Q: What does r²SCAN+rVV10 give for SnC2O4 in C2/c?
A: The F_vib(50 K) is 108 meV/atom, the F_vib(100 K) is 105 meV/atom, the F_vib(200 K) is 94 meV/atom, the F_vib(298 K) is 77 meV/atom, the F_vib(600 K) is -5 meV/atom and the F_vib(1000 K) is -161 meV/atom.

Task: estimate the r²SCAN+rVV10 result for MgMnGa4Se8 in C2.
Answer: F_vib(50 K) 30 meV/atom, F_vib(100 K) 25 meV/atom, F_vib(200 K) 5 meV/atom, F_vib(298 K) -27 meV/atom, F_vib(600 K) -167 meV/atom and F_vib(1000 K) -411 meV/atom

Q: What does r²SCAN give for SrBiSbO6 in P-31c?
A: The F_vib(50 K) is 64 meV/atom, the F_vib(100 K) is 62 meV/atom, the F_vib(200 K) is 51 meV/atom, the F_vib(298 K) is 33 meV/atom, the F_vib(600 K) is -60 meV/atom and the F_vib(1000 K) is -238 meV/atom.

Q: What does r²SCAN+rVV10 give for V2O5 in C2/m?
A: The F_vib(50 K) is 79 meV/atom, the F_vib(100 K) is 77 meV/atom, the F_vib(200 K) is 69 meV/atom, the F_vib(298 K) is 54 meV/atom, the F_vib(600 K) is -25 meV/atom and the F_vib(1000 K) is -184 meV/atom.